First-principles data

With r2SCAN+rVV10, we obtain for a S2 Sc4 Te1(01-15) slab in R-3m, #166 a surface energy of 0.83 J m-2.
With r2SCAN+U, we obtain for a Cr1 O6 Pd1 Sb1(2 1 0) slab in P42nm, #102 a surface energy of 1.38 J m-2.
Calculations on the (100) surface of Fe8Si in I4/mmm with r²SCAN yield a surface energy of 2.42 J m-2.
Calculations on an orthorhombic perovskite HoGaO3(1 0 0) slab with r2SCAN+rVV10 yield a surface energy of 1.75 J m-2.
With r²SCAN, we obtain for a Nb2CAs MAX phase(10-10) slab a surface energy of 1.78 J m-2.
With r²SCAN, we obtain for an Al1 Fe1 Rh2(1 1 0) slab in Fm-3m, #225 a surface energy of 2.08 J m-2.
With r²SCAN, we obtain for a B4 Mn1 W3(0 0 1) slab in Pmm2, #25 a surface energy of 2.59 J m-2.
With r²SCAN, we obtain for a Ba1 Ge5(1 0 1) slab in Imma, #74 (remark: perhaps lowered by a distortion) a surface energy of 0.43 J m-2.
With r²SCAN, we obtain for an infinite-layer SrFeO2(1 1 2) slab (remark: may be polar) a surface energy of 1.48 J m-2.
Calculations on an Ag3 Al5 Ba1(0 1 0) slab in Cmcm, #63 with r²SCAN yield a surface energy of 0.98 J m-2.
Calculations on a Pd3 Se2(11-23) slab in R32, #155 with r²SCAN yield a surface energy of 0.66 J m-2.
Calculations on the (110) surface of Be2Si2As3P in C2 with r²SCAN yield a surface energy of 1.13 J m-2.